DFT results

PBEsol run on Ga3SiCP2N in Pm, monoclinic finished: Vickers hardness HV from an empirical formula = 12.14 GPa, longitudinal sound speed in the polycrystalline material = 7.220 km s⁻¹, transverse elastic wave velocity in the polycrystal = 4.213 km s⁻¹, θD from the mean sound velocity = 565.3 K
PBEsol run on Al6SbPAs4 in Cm finished: Vickers hardness HV from an empirical formula = 5.744 GPa, longitudinal sound speed in the polycrystalline material = 5.782 km s⁻¹, transverse elastic wave velocity in the polycrystal = 3.239 km s⁻¹, θD from the mean sound velocity = 375.0 K
PBEsol run on In3Ga3AsP5 in Pm finished: Vickers hardness HV from an empirical formula = 4.329 GPa, longitudinal sound speed in the polycrystalline material = 4.836 km s⁻¹, transverse elastic wave velocity in the polycrystal = 2.533 km s⁻¹, θD from the mean sound velocity = 291.4 K
PBEsol run on Ga6AsN5 in P31m, trigonal finished: Vickers hardness HV from an empirical formula = 13.12 GPa, longitudinal sound speed in the polycrystalline material = 6.671 km s⁻¹, transverse elastic wave velocity in the polycrystal = 3.783 km s⁻¹, θD from the mean sound velocity = 534.8 K
PBEsol run on Al6AsP5 in Cm, monoclinic finished: Vickers hardness HV from an empirical formula = 6.745 GPa, longitudinal sound speed in the polycrystalline material = 7.441 km s⁻¹, transverse elastic wave velocity in the polycrystal = 4.145 km s⁻¹, θD from the mean sound velocity = 499.3 K
PBEsol run on Sn5SiN8 in R-3m finished: Vickers hardness HV from an empirical formula = 16.26 GPa, longitudinal sound speed in the polycrystalline material = 6.874 km s⁻¹, transverse elastic wave velocity in the polycrystal = 3.909 km s⁻¹, θD from the mean sound velocity = 559.7 K
PBEsol run on Al3GaAs4 in P-43m finished: Vickers hardness HV from an empirical formula = 6.066 GPa, longitudinal sound speed in the polycrystalline material = 5.534 km s⁻¹, transverse elastic wave velocity in the polycrystal = 3.135 km s⁻¹, θD from the mean sound velocity = 365.6 K
PBEsol run on Al3In3P2As3Sb in Pmm2, orthorhombic finished: Vickers hardness HV from an empirical formula = 4.874 GPa, longitudinal sound speed in the polycrystalline material = 4.856 km s⁻¹, transverse elastic wave velocity in the polycrystal = 2.666 km s⁻¹, θD from the mean sound velocity = 301.0 K
PBEsol run on Al3GaSbAs3 in R3m, rhombohedral finished: Vickers hardness HV from an empirical formula = 5.554 GPa, longitudinal sound speed in the polycrystalline material = 5.212 km s⁻¹, transverse elastic wave velocity in the polycrystal = 2.947 km s⁻¹, θD from the mean sound velocity = 336.6 K
PBEsol run on Si3GeC2 in Cmc21 finished: Vickers hardness HV from an empirical formula = 17.33 GPa, longitudinal sound speed in the polycrystalline material = 9.049 km s⁻¹, transverse elastic wave velocity in the polycrystal = 5.502 km s⁻¹, θD from the mean sound velocity = 765.5 K
PBEsol run on Al7P4SbAs2 in P1, triclinic finished: Vickers hardness HV from an empirical formula = 6.166 GPa, longitudinal sound speed in the polycrystalline material = 6.483 km s⁻¹, transverse elastic wave velocity in the polycrystal = 3.618 km s⁻¹, θD from the mean sound velocity = 426.6 K
PBEsol run on SnC7 in P-43m, cubic finished: Vickers hardness HV from an empirical formula = 30.86 GPa, longitudinal sound speed in the polycrystalline material = 10.26 km s⁻¹, transverse elastic wave velocity in the polycrystal = 6.219 km s⁻¹, θD from the mean sound velocity = 1025 K
r2SCAN run on B4As3P in P-43m finished: Vickers hardness HV from an empirical formula = 21.93 GPa, longitudinal sound speed in the polycrystalline material = 8.527 km s⁻¹, transverse elastic wave velocity in the polycrystal = 5.550 km s⁻¹, θD from the mean sound velocity = 767.4 K